First-principles data

the gas-phase reaction Si(CH3)3(N(CH3)2) + HOSiH2OSiH2OH → Si(CH3)3(OSiH2OSiH2OH) + HN(CH3)2 (path: proton relay through the neighboring OH; second reactant: a molecular model of a pair of neighbouring silanols; surface modeled: silica) was studied in PW6B95-D3(BJ) on a saddle from the learned potential OrbMol-v2 (remark: not checked against measurements; DFT didn't confirm this saddle; the direct proton transfer may be lower), where its saddle-point electronic energy on the singlet PES relative to the reactant asymptote equals 21.4 kJ mol⁻¹.

Within PW6B95-D3(BJ) on a saddle from the learned potential OrbMol-v2, the gas-phase oxidative addition RhCp + CH4 → RhH(CH3)Cp (remark: not checked against measurements; DFT didn't confirm this saddle) is found to have a transition-state electronic energy relative to the separated reactants (triplet path, step 1 of 2) of 246.0 kJ/mol.